Calculated properties

Calculations on the TiSi (210)/AgSbF6 (100) interface with r2SCAN+rVV10 yield a shortest nearest-neighbour distance across the interface of 2.13 angstrom and an interface dipole of -0.71 eV.

Calculations on the ScSe (100)/B4C (010) interface with r2SCAN+rVV10 yield a shortest nearest-neighbour distance across the interface of 2.16 angstrom.

With r2SCAN+rVV10, we obtain for Fm-3m Co(111) on P4/nmm BaZrN2(001) a shortest nearest-neighbour distance across the interface of 3.19 angstrom and an interface dipole of 2.83 eV.

With r2SCAN+rVV10, we obtain for C2/c Ta6S(001) on P-3m1 La2O2S(0001) a shortest nearest-neighbour distance across the interface of 1.97 angstrom.

With r2SCAN+rVV10, we obtain for the Co2FeAl (110)/SrTa2O6 (100) interface a shortest nearest-neighbour distance across the interface of 1.99 angstrom and an interface dipole of 1.62 eV.

Calculations on the hexagonal Co (0001)/Se (10-10) interface with r2SCAN+rVV10 yield a shortest nearest-neighbour distance across the interface of 2.31 angstrom and an interface dipole of 0.13 eV.

Calculations on the NbAs (101)/CaPtO3 (001) interface with r2SCAN+rVV10 yield a shortest nearest-neighbour distance across the interface of 1.85 angstrom.

Calculations on Im-3m Cs(110) on Fddd Sc2Se3(111) with r2SCAN+rVV10 yield a shortest nearest-neighbour distance across the interface of 3.32 angstrom and an interface dipole of -2.96 eV.

Calculations on the Ni3Se2 (01-12)/CdGeAs2 (101) interface with r2SCAN+rVV10 yield a shortest nearest-neighbour distance across the interface of 2.28 angstrom and an interface dipole of 0.31 eV.

Calculations on the FeNi (101)/KO (110) interface with r2SCAN+rVV10 yield a shortest nearest-neighbour distance across the interface of 1.88 angstrom and an interface dipole of 3.39 eV.

With r2SCAN+rVV10, we obtain for Pm-3m Cu3Au(110) on P21/m HfS3(001) a shortest nearest-neighbour distance across the interface of 2.23 angstrom and an interface dipole of -0.88 eV.

With r2SCAN+rVV10, we obtain for Fm-3m NbC(100) on R3m InGaZnO4(11-20) a shortest nearest-neighbour distance across the interface of 2.07 angstrom and an interface dipole of -0.56 eV.

Calculations on the Sb2Te (0001)/ZnP2 (001) interface with r2SCAN+rVV10 yield a shortest nearest-neighbour distance across the interface of 2.71 angstrom and an interface dipole of -0.27 eV.

With r2SCAN+rVV10, we obtain for the Nb3Sn (100)/YN (100) interface a shortest nearest-neighbour distance across the interface of 2.03 angstrom and an interface dipole of 0.98 eV.

With r2SCAN+rVV10, we obtain for the LaScO3 (100)/Pb2ZrTiO6 (100) [perovskite (110)] interface a shortest nearest-neighbour distance across the interface of 1.98 angstrom.

Calculations on the Mo2B (001)/ZnAs2 (100) interface with r2SCAN+rVV10 yield a shortest nearest-neighbour distance across the interface of 2.44 angstrom and an interface dipole of 0.63 eV.